According to HSE06, molybdenum at the germanium position in rutile GeO₂ (No. 136) (charge +1, spin 1/2, about D2h symmetry, nucleus: Mo with 6 O at 1.92 to 1.94 Å, part of the defect and with the most spin) (remark: transition-metal guests' couplings missed their lab check; the orbital term is left out, and may be large) has an isotropic hyperfine coupling constant a_iso of ⁹⁵Mo of 59.1 MHz and an anisotropic ⁹⁵Mo hyperfine constant b (A∥ = a + 2b) of 34.2 MHz.